Computed values

HSE06 predicts that Zn3In2Se6 [R3, no. 146] has a theoretical band gap of 1.87 eV.

HSE06 predicts that Ca4Ta2O9 [P-3c1, no. 165] has a theoretical band gap of 6.30 eV.

HSE06 gives X2-Sc2SiO5 a theoretical band gap of 6.43 eV.

HSE06 gives NaNb3O8 [Ibam, no. 72] a theoretical band gap of 3.79 eV.